Task: estimate the TPSS result for a neutral missing germanium atom (v_Ge) (site 5 of 7) in Ge7C (space group P-3m1, #164) (48-atom cell, Ge-rich) (remark: doubtful: it includes the strain energy of another functional's geometry).
Answer: E_f 0.84 eV

Task: estimate the MACE-MPA-0 (machine-learned potential) result for α-tungsten diphosphide.
Answer: formation energy -0.39 eV per atom

Q: What does GGA-PBEsol give for a neutral missing carbon atom (v_C) (site 2 of 2) in Ti4C3N (space group R-3m, #166) (32-atom cell, from the pure elements) (remark: doubtful: it includes the strain energy of another functional's geometry)?
A: The E_f is 1.04 eV.

Q: What does HSE give for a substitutional chlorine impurity at the oxygen site (Cl_O) (next to 1 Ta and 2 V) in TaVO4 (space group Cmmm, #65) (6.25% Cl)?
A: The total spin moment per cell is 8.98 μB and the max. atomic spin moment m_s is 1.638 μB.